First-principles data

At the r²SCAN level, Te-site S (site 2 of 3) in tetragonal Cd$_{3}$SeTe$_{2}$ [P-4m2] (substituted fraction x = 1/8) shows a lattice parameter along the a axis of 4.506 Å, a lattice constant c of 18.98 Å, a mean dopant-site bond length (CN = 4) of 2.581 Å and an atomic volume change ΔΩ/Ω$_{0}$ of -2.680 %.
At the HSE level, a neutral Cu-on-vanadium antisite in orthorhombic VCu$_{5}$Al$_{2}$ [Pmmm] (32 atoms per supercell) shows a density of states within about 0.4 eV of the Fermi energy of 0.215 states/eV per atom, a spin polarization near E$_{F}$ of -5.58 % and a maximum atom-resolved spin moment of 2.438 μB.
According to PBEsol+D3(BJ), monoclinic LuBiO$_{4}$ [C2/c] (remark: doubtful: it includes the strain energy of another functional's geometry) has an enthalpy of formation of -2.05 eV per atom.
According to r²SCAN, tetragonal MgHfIr$_{2}$ [P4/mmm] has an atomic volume of 16.1 Å³ per atom.
At the HISS level, Li substituting for Pd (next to 7 In, 6 Pd and 1 Zn) in Pd6ZnIn5 [C2/m] (1 in 12) shows a density of states within about 0.4 eV of the Fermi energy of 0.240 states/eV per atom.
At the r²SCAN+D3(BJ) level, Sb substituting for Se in HfSn2Se6 [R-3] (1 in 24) shows a lattice parameter along the a axis of 6.746 Å, a lattice constant c of 18.67 Å, a mean dopant-site bond length (CN = 3) of 2.614 Å and an atomic volume change ΔΩ/Ω$_{0}$ of 3.432 %.
At the vdW-DF2 level, N-site P (site 1 of 4) in monoclinic InAl$_{2}$N$_{2}$As [Cm] (substituted fraction x = 1/12) shows a density of states within about 0.4 eV of the Fermi energy of 0.052 states/eV per atom.
According to r²SCAN, C substituting for N (site 2 of 2) in TaWN [P31m] (1 in 9) has an energy of substitution of 0.51 eV.